Calculated properties

magnesium-doped germanium (Fd-3m) with a substitutional dopant concentration of 6.8×10²⁰ cm⁻³ (1.56 at.%), periodic neutral impurities, r2SCAN lattice of the undoped host, spin-orbit coupling neglected, conduction band minimum taken at the L point; LAK on r2SCAN geometries (remark: not checked against measurements); energy of the conduction valley at Γ relative to the band edge (undoped host): 0.032 eV; change on doping in the energy of the conduction valley at Γ relative to the band edge: -0.003 eV; energy of the conduction valley at 0.81 of the way from Γ to X relative to the band edge (undoped host): 0.301 eV; change on doping in the energy of the conduction valley at 0.81 of the way from Γ to X relative to the band edge: -0.006 eV